Calculated properties

Calculations on the recoil ejection of Cl from the surface of Cl-modified Si(100) (1.7 Cl atoms/nm² added to the clean p(2×2) buckled-dimer surface) (kick along the outward normal to the Cl atom, which has 1 Cl-Si bond to the surface and is outermost, 1.18 nm² cell at 0 K) with HSE06 on r2SCAN geometries (remark: the same calculation in r2SCAN missed its lab check on differences between elements' cohesive energies) yield a frozen-atom removal energy (to take neutral Cl far away with every atom frozen) of 4.12 eV.
Calculations on the recoil ejection of OH from the surface of Si0.5Ge0.5(100), with OH on each dimer's Si and H on its Ge, on alternate sides of the row (kick along the outward normal to the group OH as a whole, which has 1 O-Si bond to the surface and whose O lies 0.57 Å below the highest atom, 1.22 nm² cell at 0 K) with RPBE on r2SCAN geometries (remark: not checked against measurements) yield a frozen-atom removal energy (to take neutral OH far away with every atom frozen) of 4.44 eV.
With HSE06 on r2SCAN geometries, we obtain for the recoil ejection of Al from the surface of pristine (10$\bar{1}$0) facet of AlN (kick along the outward normal to the Al atom, which has 3 Al-N bonds to the surface and lies 0.21 Å below the highest atom, 0.93 nm² cell at 0 K) (remark: not checked against measurements) a frozen-atom removal energy (to take neutral Al far away with every atom frozen) of 11.79 eV.
With r2SCAN+rVV10 on r2SCAN geometries, we obtain for the recoil ejection of O from the surface of bare α-Al2O3(0001) (kick 25° from the outward normal at a random open azimuth to the O atom, which has 3 O-Al bonds to the surface and lies 0.14 Å below the highest atom, 1.37 nm² cell at 0 K) (remark: not checked against measurements) a frozen-atom removal energy (to take neutral O far away with every atom frozen) of 9.49 eV.
Calculations on the recoil ejection of HfF from the surface of initially bare monoclinic HfO2(-111), then modified (O replaced by 2 F: 5.3 per nm²) (kick along the outward normal to the group HfF as a whole, which has 3 Hf-O and 4 Hf-F bonds to the surface and whose Hf lies 1.86 Å below the highest atom, 1.31 nm² cell at 0 K) with r2SCAN+rVV10 on r2SCAN geometries (remark: not checked against measurements) yield a frozen-atom removal energy (to take neutral HfF far away with every atom frozen) of 21.06 eV.
With r2SCAN+rVV10 on r2SCAN geometries, we obtain for the recoil ejection of Cl from the surface of (111) surface of copper, initially bare, with 1.5 chlorine atoms added per square nanometer (kick along the outward normal to the Cl atom, which has 3 Cl-Cu bonds to the surface and is outermost, 0.66 nm² cell at 0 K) (remark: the same calculation in r2SCAN missed its lab check on differences between elements' cohesive energies) a frozen-atom removal energy (to take neutral Cl far away with every atom frozen) of 3.64 eV.
Calculations on the recoil ejection of Ge from the surface of bare (100) face of Ge with tilted dimers in p(2×2) periodicity (kick along the outward normal to the Ge atom, which has 3 Ge-Ge bonds to the surface and is outermost, 1.28 nm² cell at 0 K) with PBEsol on r2SCAN geometries (remark: the same calculation in r2SCAN missed its lab check on differences between elements' cohesive energies) yield a frozen-atom removal energy (to take neutral Ge far away with every atom frozen) of 5.23 eV.
Calculations on the recoil ejection of S from the surface of MoS$_2$ monolayer (kick 50° from the outward normal at a random open azimuth to the S atom, which has 3 S-Mo bonds to the surface and is outermost, 1.40 nm² cell at 0 K) with DFT-r2SCAN (remark: not checked against measurements) yield a frozen-atom removal energy (to take neutral S far away with every atom frozen) of 6.03 eV.
With RPBE on r2SCAN geometries, we obtain for the recoil ejection of F from the surface of initially clean TiN(100) with 22.4 F atoms added per nm² (kick along the outward normal to the F atom, which has 1 F-Ti bond to the surface and is outermost, 0.71 nm² cell at 0 K) (remark: not checked against measurements) a frozen-atom removal energy (to take neutral F far away with every atom frozen) of 4.88 eV.
With DFT-r2SCAN, we obtain for the recoil ejection of SiF from the surface of β-Si3N4(0001) with 6.0 F and 6.0 NH per nm² (kick along the outward normal to the group SiF as a whole, which has 3 Si-N bonds to the surface and whose Si lies 1.28 Å below the highest atom, 1.50 nm² cell at 0 K) (remark: not checked against measurements) a frozen-atom removal energy (to take neutral SiF far away with every atom frozen) of 13.22 eV.
With DFT-r2SCAN, we obtain for the recoil ejection of O from the surface of rearranged form of α-cristobalite SiO2(101) with NH2 (kick along the outward normal to the O atom, which has 2 O-Si bonds to the surface and lies 2.29 Å below the highest atom, 1.63 nm² cell at 0 K) (remark: not checked against measurements) a frozen-atom removal energy (to take neutral O far away with every atom frozen) of 9.48 eV.
Calculations on the recoil ejection of Se from the surface of monolayer of WSe2 (kick 25° from the outward normal at a random open azimuth to the Se atom, which has 3 Se-W bonds to the surface and is outermost, 1.51 nm² cell at 0 K) with RPBE on r2SCAN geometries (remark: not checked against measurements) yield a frozen-atom removal energy (to take neutral Se far away with every atom frozen) of 5.01 eV.